Computed values

CdI2-type FeBr2 (P-3m1), +0.5% uniaxial strain along [11-20]
functional: rev-vdW-DF2
lattice constant a: 3.675 Å
lattice constant c: 6.208 Å
density: 4.916 g/cm³
mean distance to the nearest neighbour: 2.600 Å
shortest distance from Br to its first shell of neighbours: 2.600 Å
longest distance from Br to its first shell of neighbours: 2.606 Å
expt.: unstrained FeBr2 (CdI2 type, P-3m1): a = 3.78 Å, density 4.64 g/cm³